DFT results

We ran r2SCAN+rVV10 on Na2PuBr5 [Cmcm] and found that its nearest neighbours (Pu–Br) is 2.79 Å and its nearest neighbours (Na–Br) is 2.87 Å. When CoCr3P6Te2O24 [P1] is calculated with r2SCAN+U, the nearest neighbours (P–O) is 1.49 Å, the nearest neighbours (Cr–O) is 1.89 Å, the nearest neighbours (Co–O) is 1.90 Å and the nearest neighbours (Te–O) is 1.95 Å. When CrPo2 [Pnnm] is calculated with r2SCAN+rVV10, the nearest neighbours (Cr–Po) is 2.84 Å. We ran r2SCAN+rVV10 on C11H11BrN2O2 [P21] and found that its nearest neighbours (H–N) is 1.02 Å, its nearest neighbours (C–H) is 1.08 Å, its nearest neighbours (C–O) is 1.22 Å, its nearest neighbours (C–N) is 1.33 Å, its nearest neighbours (C–C) is 1.39 Å and its nearest neighbours (C–Br) is 1.91 Å. When Nb2V4Fe3N3 [C2/c] is calculated with r²SCAN, the nearest neighbours (V–N) is 1.93 Å, the nearest neighbours (Nb–N) is 2.25 Å and the nearest neighbours (Fe–Fe) is 2.51 Å. We ran r2SCAN+U on NiAuF5 [C2/c] and found that its nearest neighbours (Au–F) is 1.93 Å and its nearest neighbours (Ni–F) is 1.98 Å. We ran r2SCAN+rVV10 on Rb2PdS2 [Immm] and found that its nearest neighbours (Pd–S) is 2.38 Å and its nearest neighbours (Rb–S) is 3.35 Å. When C6H6N2O2 [P21/c] is calculated with r2SCAN+rVV10, the nearest neighbours (H–N) is 1.02 Å, the nearest neighbours (C–H) is 1.08 Å, the nearest neighbours (C–O) is 1.25 Å, the nearest neighbours (C–N) is 1.32 Å and the nearest neighbours (C–C) is 1.37 Å. We ran r2SCAN+rVV10 on C10H16Cl4Se [C2/c] and found that its nearest neighbours (C–H) is 1.09 Å, its nearest neighbours (C–Cl) is 1.80 Å, its nearest neighbours (C–Se) is 1.99 Å and its nearest neighbours (Se–Cl) is 2.39 Å. We ran r2SCAN+rVV10 on RbFe2Te3 [Cmcm] and found that its nearest neighbours (Fe–Te) is 2.55 Å and its nearest neighbours (Rb–Te) is 3.77 Å. We ran r²SCAN on LaCo2B2 [I4/mmm] and found that its nearest neighbours (Co–B) is 1.97 Å and its nearest neighbours (La–B) is 3.07 Å. When Mg3Ag2Au4 [C2/c] is calculated with r²SCAN, the nearest neighbours (Mg–Au) is 2.74 Å and the nearest neighbours (Ag–Au) is 2.81 Å. We ran r²SCAN on Y3Rh7Pd2 [R-3m] and found that its nearest neighbours (Rh–Rh) is 2.60 Å, its nearest neighbours (Rh–Pd) is 2.67 Å, its nearest neighbours (Y–Rh) is 2.99 Å and its nearest neighbours (Y–Pd) is 3.02 Å. We ran r²SCAN on Fe2CoGaN [P4/mmm] and found that its nearest neighbours (Fe–N) is 1.88 Å, its nearest neighbours (Co–N) is 1.90 Å and its nearest neighbours (Co–Ga) is 2.66 Å. When CaPd3Sn [Cmcm] is calculated with r²SCAN, the nearest neighbours (Pd–Pd) is 2.58 Å, the nearest neighbours (Pd–Sn) is 2.58 Å and the nearest neighbours (Ca–Pd) is 3.13 Å. We ran r²SCAN on Cu3Si (tricopper silicide) [Pmmm] and found that its nearest neighbours (Cu–Cu) is 2.49 Å and its nearest neighbours (Cu–Si) is 2.50 Å. When TiSb(PO4)3 [R3c] is calculated with r²SCAN, the nearest neighbours (P–O) is 1.51 Å, the nearest neighbours (Ti–O) is 1.91 Å and the nearest neighbours (Sb–O) is 1.94 Å. When Hf3Cu2Au [P4mm] is calculated with r²SCAN, the nearest neighbours (Cu–Au) is 2.73 Å and the nearest neighbours (Hf–Cu) is 2.78 Å. We ran r²SCAN on HfZrCu2Sn4 [P4mm] and found that its nearest neighbours (Cu–Sn) is 2.61 Å, its nearest neighbours (Sn–Sn) is 2.94 Å, its nearest neighbours (Hf–Sn) is 3.01 Å and its nearest neighbours (Zr–Sn) is 3.03 Å. We ran r²SCAN on ordered Hf0.8Ti0.2Ru [P4/mmm] and found that its nearest neighbours (Ti–Ru) is 2.71 Å and its nearest neighbours (Hf–Ru) is 2.78 Å. We ran r²SCAN on TiNb2B2 [P4/mbm] and found that its nearest neighbours (B–B) is 1.83 Å, its nearest neighbours (Nb–B) is 2.43 Å and its nearest neighbours (Ti–B) is 2.50 Å. We ran r2SCAN+U on Ba2FeAs2O6 [C2/m] and found that its nearest neighbours (As–O) is 1.76 Å, its nearest neighbours (Fe–O) is 2.05 Å and its nearest neighbours (Ba–O) is 2.85 Å. When FrPu2Cl6 [C2/m] is calculated with r2SCAN+U, the nearest neighbours (Pu–Cl) is 2.79 Å and the nearest neighbours (Fr–Cl) is 3.58 Å. When Ca3Ce2UN6 [C2/m] is calculated with r²SCAN, the nearest neighbours (U–N) is 2.29 Å, the nearest neighbours (Ce–N) is 2.46 Å and the nearest neighbours (Ca–N) is 2.54 Å. We ran r2SCAN+rVV10 on PbAl2Te4 [P4/nbm] and found that its nearest neighbours (Al–Te) is 2.63 Å and its nearest neighbours (Pb–Te) is 3.44 Å. We ran r2SCAN+U on Ge2VO6 [C2/c] and found that its nearest neighbours (Ge–O) is 1.73 Å and its nearest neighbours (V–O) is 1.82 Å. When Cu2InF6 [Pnnm] is calculated with r2SCAN+U, the nearest neighbours (Cu–F) is 1.99 Å and the nearest neighbours (In–F) is 2.08 Å. We ran r²SCAN on ScNi2Si3 [I4/mmm] and found that its nearest neighbours (Ni–Si) is 2.22 Å and its nearest neighbours (Sc–Si) is 2.86 Å. We ran r2SCAN+rVV10 on C13H13Cl3CuN4O2 [P-1] and found that its nearest neighbours (H–Cl) is 2.10 Å. When C14H11Cl3N4O2 [P-1] is calculated with r2SCAN+rVV10, the nearest neighbours (C–H) is 1.08 Å, the nearest neighbours (C–O) is 1.22 Å, the nearest neighbours (C–N) is 1.32 Å, the nearest neighbours (C–C) is 1.38 Å and the nearest neighbours (C–Cl) is 1.69 Å. We ran r2SCAN+rVV10 on SrSn4Se6 [P1] and found that its nearest neighbours (Sn–Se) is 2.48 Å and its nearest neighbours (Sr–Se) is 3.10 Å. When CaTiGeO5 [C2/c] is calculated with r²SCAN, the nearest neighbours (Ge–O) is 1.75 Å, the nearest neighbours (Ti–O) is 1.88 Å and the nearest neighbours (Ca–O) is 2.30 Å.